First-principles data

When the (100) surface of In5Sn2Bi4 in P2/m (8.3 Å film) is calculated with PBEsol, the DOS within ~0.2 eV of E_F is 0.492 states/eV per atom.

We ran PBEsol on a film with its surfaces parallel to the (0001) planes of Pt2In3 (about 11 Å thick, with Ga for the outermost In) and found that its DOS within ~0.2 eV of E_F is 0.337 states/eV per atom.

When a film with its surfaces parallel to the (100) planes of CaZnGa3 (about 8 Å thick) is calculated with HSE06 (remark: doubtful), the DOS within ~0.2 eV of E_F is 0.355 states/eV per atom.

We ran PBEsol on La3RuIn in P6_3/mmc and found that its DOS within ~0.2 eV of E_F is 0.696 states/eV per atom, its VRH shear modulus G is 26.65 GPa, its aggregate Young's modulus Y (VRH) is 67.06 GPa, its elastic modulus C11 is 79.93 GPa, its elastic modulus C12 is 27.88 GPa and its elastic modulus C13 is 26.27 GPa.

We ran HSE06 on a (11-20)-oriented surface of ZrPtGe in P6_3mc (4.3 Å film) and found that its DOS within ~0.2 eV of E_F is 0.266 states/eV per atom.

When the (110) surface of MnRu5Ga4 in P4/mmm (8.4 Å film) is calculated with WC, the DOS within ~0.2 eV of E_F is 1.023 states/eV per atom, the spin polarisation near the Fermi level is 10.36 % and the largest local magnetic moment (spin contribution) is 3.548 μB.

When a two-dimensional structure of GeSeTe in C2/m (1 layer) is calculated with rVV10, the DOS within ~0.2 eV of E_F is 0.362 states/eV per atom.

We ran r2SCAN on a (100)-oriented surface of Ca4Rh2Zn3 in C2/m (14.5 Å film) (remark: doubtful) and found that its DOS within ~0.2 eV of E_F is 0.439 states/eV per atom.

When the (0001) surface of MoPd2 in R-3m (6.7 Å film) is calculated with BLYP, the DOS within ~0.2 eV of E_F is 1.072 states/eV per atom.

We ran PBEsol on a (010)-oriented surface of Ti2WMoC4 in C2/m (4.6 Å film) and found that its DOS within ~0.2 eV of E_F is 0.450 states/eV per atom.

When SrMgAg in P4/nmm is calculated with r2SCAN, the DOS within ~0.2 eV of E_F is 0.651 states/eV per atom.

When a (100)-oriented surface of Mg2Ga2Al3 in C2/m (4.7 Å film) is calculated with r2SCAN, the DOS within ~0.2 eV of E_F is 0.377 states/eV per atom.

When a (110)-oriented surface of ScRh4 in I4/m (12.9 Å film) is calculated with HSE06, the DOS within ~0.2 eV of E_F is 0.642 states/eV per atom.

When a (010)-oriented surface of PdGaF6 in P-1 (11.2 Å film) is calculated with PBEsol, the DOS within ~0.2 eV of E_F is 0.487 states/eV per atom.

When a (110)-oriented surface of Rh8Sn in I4/mmm (11.5 Å film) is calculated with LDA, the DOS within ~0.2 eV of E_F is 1.576 states/eV per atom.

We ran r2SCAN on a (11-20)-oriented surface of BaZn2Al in R3m (4.3 Å film) (remark: doubtful) and found that its DOS within ~0.2 eV of E_F is 0.753 states/eV per atom.